DFT results

compound & space group & system & method & remark & result \\
\hline
AlB2N3 & Cm & -1% uniaxial strain along [100] & r2SCAN+rVV10 & - & strain energy 0.811 meV/atom; tension-positive uniaxial stress -2.597 GPa \\
MoPt2-type Pt$_2$W & - & under uniaxial strain of -2.25% in the [100] direction & r2SCAN & doubtful & strain energy 10.33 meV/atom \\